Simulation summary

## K3AgH4 (Imm2)
r2SCAN results
electron effective mass along c: 0.56 m0
electron effective mass along a: 0.69 m0
b-axis electron effective mass: 1.2 m0

## Tl2Gd3Cu5S8 (Cm)
r2SCAN results
shortest Cu–S bond length: 2.25 Å
shortest Gd–S bond length: 2.67 Å
shortest Tl–Cu bond length: 2.96 Å
shortest Tl–S bond length: 3.07 Å

## henmilite (Ca2Cu[B(OH)4]2(OH)4)
r2SCAN results
hole mass mh at 7 degrees from [110]: 50 m0

## CaRhGa2 (Cmcm)
r2SCAN results
DOS at EF: 0.48 per eV per atom

## Ti2Ni2IrPtAl2 (P-4m2)
r2SCAN results
theoretical band-gap energy: 0.0 eV

## VFe14Ga (Cmmm)
r2SCAN results
4p-projected electron count per Ga site in the occupied bands: 3.0
gallium 4p band centre (filled states only, Fermi level at zero): -3.89 eV

## Sc2Ga3Al3 (Pmmm)
r2SCAN results
mean atomic volume: 17 Å^3/atom

## Ca2ScGaS5 (Cmc2_1)
r2SCAN results
electric field gradient (EFG) Vzz at scandium nuclei: 0.61 ×10²¹ V/m²
EFG asymmetry parameter η at the Sc site: 0.09
magnitude of e²qQ/h at the Sc site: 3.23 MHz
highest zero-field quadrupole resonance frequency of the Sc nuclei: 0.692 MHz
electric field gradient (EFG) Vzz at gallium nuclei: -5.15 ×10²¹ V/m²
EFG asymmetry parameter η at the Ga site: 0.81

## ZrCrZn11 (C2/m)
r2SCAN results
formation enthalpy: -0.1 eV per atom

## Eu3SnI8 (R-3m)
r²SCAN+rVV10 shifted to the HSE06 gap results
refractive index at 589 nm (E ⊥ c): 2.19
real part of the refractive index for E ∥ c at 589 nm: 2.08

## Ni7GaSb2 (I4/mmm)
r2SCAN results
formation enthalpy: -0.1 eV per atom

## Lu6SeO12 (R-3)
r2SCAN results
mean Bader basin volume V_Bader of Lu: 11.8 Å³
mean Bader basin volume V_Bader of Se: 6.8 Å³
mean Bader basin volume V_Bader of O: 13.2 Å³

## Na2CeYTe4 (P2/m)
r²SCAN+rVV10 results
CBM effective mass: 1.70 m0

## MgV2O6 (Amm2)
r²SCAN shifted to the HSE06 gap results
direct-transition absorption onset at α = 1 × 10⁴ cm⁻¹: 3.87 eV
theoretical onset–gap separation (E_onset − E_gap): 0.21 eV
direct-transition absorption onset at α = 10 × 10⁴ cm⁻¹: 4.23 eV
absorption coefficient at 589 nm from direct transitions: 0.00 per μm
photovoltaic efficiency limit of a 0.5 μm film from direct optical transitions: 0.2 %

## ZrPd2Zn3 (P6/mmm)
r2SCAN results
DOS at EF: 0.60 per eV per atom

## Ca2Mn3CuGe4 (P-4m2)
r2SCAN results
4p-projected electron count per Ge site in the occupied bands: 3.6
germanium 4p band centre (filled states only, Fermi level at zero): -3.00 eV

## Tb3Au3Sb4 (I-43d)
r2SCAN results
bulk elastic modulus: 88 GPa

## Ca2LaAl9 (R-3m)
r2SCAN results
resistivity × MFP, worst axis: 20.7 ×10⁻¹⁶ Ω m²

## La4CoPd3 (Pmm2)
r2SCAN results
DOS at EF: 0.68 per eV per atom

## Rb5BrCl4 (C2/m)
r²SCAN+rVV10 results
electron effective mass mn* (density of states): 0.42 m0
conduction band effective density of states Nc at room temperature: 6.8e+18 cm⁻³
energy separation to the next conduction band: 1.54 eV
mh*: 5.0 m0
mh* (DOS): 6.6 m0
Nv at room temperature: 4.3e+20 cm⁻³

## sulvanite Cu3NbS4
r2SCAN results
mean Bader charge on copper atoms: 0.49 e
mean Bader charge on niobium atoms: 1.72 e
mean Bader charge on sulfur atoms: -0.79 e

## V(BF4)2 (C2/c)
r²SCAN+U results
total magnetic moment per atom: 0.3 Bohr magnetons per atom

## Ba2Mg6Sn3 (P-62m)
r2SCAN results
Im ε_inter at ħω = 3 eV: 17
Im ε_inter at ħω = 5 eV: 3.8

## CsSrFeF6 (Imma)
r²SCAN+U results
formation enthalpy: -3.3 eV per atom

## KScP2S6 (Fdd2)
r²SCAN+rVV10 results
c-axis hole mass mh,c: 2.3 m0
hole effective mass along b: 3.2 m0
hole eff. mass (a direction): 4.0 m0

## Sr3Cu4Zn4 (C2/m)
r2SCAN results
3d-projected electron count per Cu site in the occupied bands: 9.9
copper 3d band centre (filled states only, Fermi level at zero): -2.98 eV
3d-projected electron count per Zn site in the occupied bands: 10
zinc 3d band centre (filled states only, Fermi level at zero): -7.40 eV

## LaCrS3 (Pnma)
r2SCAN results
magnitude of e²qQ/h at the Cr site: 9.48 MHz
highest zero-field quadrupole resonance frequency of the Cr nuclei: 4.95 MHz

## FeIrGa (P-62m)
r2SCAN results
bulk elastic modulus: 190 GPa

## Ti2Ir2Au (P4/mbm)
r2SCAN results
average interband contribution to Im(ε) in the 800–2500 nm range: 36

## Ag2AlGeTe4 (Pmn2_1)
r²SCAN+rVV10 results
rigidity modulus: 12.1 GPa
E-modulus: 33.3 GPa
Poisson's ratio: 0.37
crystallographic density Dx: 5.52 g/cm3
bulk modulus −V(∂P/∂V): 43.6 GPa
universal elastic anisotropy index: 0.23

## Y6MoO12 (R-3)
r2SCAN results
r2SCAN gap without SOC: 2.63 eV

## C5H8FNO2 (P2_12_12_1)
r²SCAN+rVV10 results
energy separation between the two highest valence bands: 0.00 eV